First-principles data

r²SCAN run on Sc4Ir3Zn (R-3m, No. 166) finished: Fermi-level density of states = 0.32 per eV per atom
r²SCAN run on Sc3FeC4 (Immm, No. 71) finished: Fermi-level density of states = 0.40 per eV per atom
r²SCAN run on Sr2RhPtZn6 (Fm-3m, No. 225) finished: Fermi-level density of states = 0.29 per eV per atom
r²SCAN run on Sc2MgGa9 (P4/mmm) finished: Fermi-level density of states = 0.41 per eV per atom
r²SCAN run on Mg6IrAg2 (P-3m1) finished: Fermi-level density of states = 0.36 per eV per atom
r2SCAN+rVV10 run on Y6Bi2TeSe3 (C2/m) finished: Fermi-level density of states = 0.36 per eV per atom
r²SCAN run on Nb2AuAl (I4/mmm, No. 139) finished: Fermi-level density of states = 0.66 per eV per atom
r²SCAN run on YZrNi2 (Amm2) finished: Fermi-level density of states = 0.74 per eV per atom
r²SCAN run on CaAu4Zn (Cmcm, No. 63) finished: Fermi-level density of states = 0.35 per eV per atom
r²SCAN run on PdSb2 (Pnnm, No. 58) finished: Fermi-level density of states = 0.42 per eV per atom
r²SCAN run on In5Se (C2/m) finished: Fermi-level density of states = 0.35 per eV per atom
r²SCAN run on Ba2InHfO6 (Fm-3m, No. 225) finished: Fermi-level density of states = 0.55 per eV per atom
r²SCAN run on Sc6FeCu5 (Immm, No. 71) finished: Fermi-level density of states = 0.77 per eV per atom
r²SCAN run on Ba2MgAg3In4 (P-4m2, No. 115) finished: Fermi-level density of states = 0.61 per eV per atom
r²SCAN run on ordered Sn0.5Ge0.5P (Ima2, No. 46) finished: Fermi-level density of states = 0.24 per eV per atom
r²SCAN run on GdPtAl (Pnma) finished: Fermi-level density of states = 0.46 per eV per atom